We ran r²SCAN on MoIrSi in Pnma and found that its volume is 14 A^3/atom.